Simulation summary

amorphous phase of InGaZnO4 (270 K/ps quench), In atom (with a share of the trapped electrons; neighbours O at 2.11, 2.14, 2.16 and 2.19 Å; nearest metal In at 2.85 Å; 4.11 Å from the defect) at interstitial H (charge -1; as a hydroxyl; nearest metals Ga at 2.2 Å, In at 2.6 Å, In at 2.6 Å, Zn at 2.9 Å and In at 3.4 Å) | r2SCAN (remark: a learned potential made the glass; it may ionize in a larger cell; metals trap two of the electrons, and in HSE06 such forms are almost never as stable as charge +1) | increase in s-electron count within the atomic sphere relative to the same atom without the defect 0.08
alpha-quartz silicon dioxide, N_O–N_O pair, charge -1, spin 1/2, about C1 symmetry, nucleus: Si with 2 N at 1.64 to 1.67 Å and 2 O at 1.65 Å, 1.67 Å from the atom with the most spin | PBEsol on HSE06 geometries (remark: HSE06, which gave the structure, may spread the hole too far; the isotropic part lacks core polarization) | ²⁹Si isotropic hyperfine coupling constant 34.2 MHz | ²⁹Si dipolar hyperfine coupling T (A∥ = a_iso + 2T) 0.13 MHz